Crystal & Space group & Case & Theory & Result \\
\hline
pyrochlore V$_{2}$Lu$_{2}$O$_{7}$(110) surface & Fd$\bar{3}$m, #227 & - & r²SCAN & γ$_{surf}$ 1.14 J m-2 \\
weberite-type TaLa$_{3}$O$_{7}$ & Cmcm, #63 & indium-on-tantalum substitution & the study of a defect (r²SCAN, against HSE06's band edges) & energy of formation of the defect with the Fermi energy at the gap centre, in the growth limit that favours it -0.69 eV \\